Simulation summary

crystal	case	theory	remark	activation barrier relative to the adsorbed reactant [eV]
reaction RuO(tmm)* → RuO* + tmm* on Ru(10-15)	tmm: trimethylenemethane	optB88-vdW//rev-vdW-DF2	the same calculation in rev-vdW-DF2 missed its lab check	0.62
CCHCCHCHCHCO* → CCHCHCHCCHC* + O* on Rh(111)	-	optB88-vdW//rev-vdW-DF2	the same calculation in rev-vdW-DF2 missed its lab check	1.58
reaction Al(C2H5)(Cp)* → Al(Cp)* + C2H5* on Al-terminated γ-TiAl(110)	-	rev-vdW-DF2	this method missed its lab check; the saddle has no imaginary mode on a rigid slab	0.03
AlClF(ads) → AlF(ads) + Cl(ads) on RhAl(110) with mixed Al/Rh termination	-	optB88-vdW//rev-vdW-DF2	the same calculation in rev-vdW-DF2 missed its lab check	0.30